First-principles data

HSE06 hybrid DFT predicts that monoclinic Mg2SbN3 (space group C2/m) has a theoretical direct gap Eg^dir of 3.71 eV, a theoretical band gap including spin-orbit coupling of 3.61 eV, a density of 5.54 g/cc and an energy relative to competing phases of 46 meV atom⁻¹.
HSE06 hybrid DFT predicts that triclinic Tl2Te3O7 (space group P-1) has a theoretical direct gap Eg^dir of 3.94 eV, a theoretical band gap including spin-orbit coupling of 3.75 eV, a density of 6.36 g/cc and an energy relative to competing phases of 2 meV atom⁻¹.
r2SCAN meta-GGA gives trigonal AlYTeO6 (space group P312) a theoretical direct gap Eg^dir of 4.64 eV.
HSE06 hybrid DFT predicts that monoclinic HgAg2GeTe3S (space group Cm) has a theoretical direct gap Eg^dir of 0.75 eV.